Simulation summary

[RPBE] intermetallic MnFePd (#42): density of states within about 0.4 eV of the Fermi level = 1.281 states/eV per atom, largest spin moment on one atom = 2.852 μB
[revPBE+D3(BJ)] AlB2As3 (#187), at 1 GPa: density of states within about 0.4 eV of the Fermi level = 0.259 states/eV per atom
[LDA] SnC11 (P-6m2): density of states within about 0.4 eV of the Fermi level = 0.059 states/eV per atom
[rSCAN] WMo3N2 (P-4m2), P-4m2 order with 33% unlike pairs: density of states within about 0.4 eV of the Fermi level = 0.605 states/eV per atom
[PBEsol] Ga, 2D form: density of states within about 0.4 eV of the Fermi level = 0.399 states/eV per atom, highest zone-centre vibration of the computed cell = 208.8 cm⁻¹
[PBEsol] Co (Fm-3m), no spin: density of states within about 0.4 eV of the Fermi level = 2.171 states/eV per atom
[r2SCAN] titanium hafnium zirconium silicide (Ti3Hf2Zr3Si8) (#25), on the lattice of Ti3Hf2Nb3Si8: density of states within about 0.4 eV of the Fermi level = 0.476 states/eV per atom
[PBE] lead tin niobium oxide (Pb2SnNb3O9) (#164): density of states within about 0.4 eV of the Fermi level = 0.359 states/eV per atom
[GFN1-xTB (tight binding)] Ti2MgO4 spinel (#227): density of states within about 0.4 eV of the Fermi level = 0.943 states/eV per atom
[PBE] lithium germanide (Li13Ge5) (#164), on the lattice of Li13Sn5: density of states within about 0.4 eV of the Fermi level = 0.186 states/eV per atom
[PBEsol] vanadium nickel silicide (VNi3Si8) (#65): density of states within about 0.4 eV of the Fermi level = 0.437 states/eV per atom
[PBE+D3(BJ)] hafnium zirconium tantalum telluride (HfZrTa2Te8) (#10), +2.4% uniaxial strain along [010]: density of states within about 0.4 eV of the Fermi level = 0.478 states/eV per atom, energy relative to the unstrained cell = 3.744 meV/atom, uniaxial stress, positive in tension = 1.724 GPa